Simulation summary

When amorphous Cu7Zr3 alloy is calculated with r2SCAN meta-GGA (remark: a learned potential made the glass; the density missed its lab check), the Young's modulus of elasticity is 80.865 GPa, the mean coordination by solid-angle shells is 11.973 and the mean bond length by solid-angle shells is 2.752 Å. We ran r2SCAN meta-GGA on amorphous Fe72B17Zr11 (remark: a learned potential made the glass; the density missed its lab check) and found that its Young's modulus of elasticity is 134.650 GPa, its mean coordination by solid-angle shells is 12.013 and its mean bond length by solid-angle shells is 2.558 Å.